r²SCAN+rVV10 run on V₃S₂ (space group I4/mmm, No. 139) finished: elastic stiffness constant C11 = 256 GPa, elastic stiffness constant C12 = 25.1 GPa, elastic stiffness constant C13 = 17.4 GPa, elastic stiffness constant C33 = 59.5 GPa, elastic stiffness constant C44 = 27.9 GPa, elastic stiffness constant C66 = 125 GPa
r²SCAN+rVV10 run on Ca2SbBr (space group C2/c), 121Sb Mössbauer spectrum finished: mean IS (vs. InSb) = 1.65 mm/s
r²SCAN run on Sr₃HfGe₂O₉ (space group P-3m1, No. 164) finished: ⟨V_Bader⟩(Sr) = 15.4 Å3, ⟨V_Bader⟩(Hf) = 9.4 Å3, ⟨V_Bader⟩(Ge) = 6.0 Å3, ⟨V_Bader⟩(O) = 12.3 Å3
HSE06 run on MgCd₃Cl₈ (space group R-3m, No. 166) finished: calculated band gap E_g = 5.11 eV
r²SCAN run on ScCoCu (space group Imma, No. 74) finished: distance between nearest cobalt atoms = 2.41 Å, distance between nearest copper atoms = 2.43 Å, first-neighbor distance r(Sc–Cu) = 2.84 Å
r²SCAN run on Y₃RhPt₂In₂Sn (space group Amm2, No. 38) finished: electric field gradient (EFG) V_zz at rhodium nuclei = 6.96 ×10²¹ V/m², EFG asymmetry (Rh) = 0.01, electric field gradient (EFG) V_zz at indium nuclei = 2.81 ×10²¹ V/m², EFG asymmetry (In) = 0.96, abs(C_Q) for In = 52.5 MHz, position of the highest-frequency peak in the indium NQR spectrum = 8.06 MHz
HSE06 run on BaSrTiO4 (space group I4mm) finished: calculated smallest valence-to-conduction band separation at the same k-point = 3.59 eV, calculated SOC-corrected band gap = 3.42 eV
r²SCAN run on CaCoIrP₂ (space group I-4m2, No. 119) finished: average volume per atom = 15.2 A^3/atom